Calculated properties

According to r2SCAN+rVV10, an iron dopant on a cobalt site in monoclinic Cu2CoSiO5 (#12) (1 out of 4) has a net spin moment of the cell of 21 μB and a largest spin moment on one atom of 3.847 μB.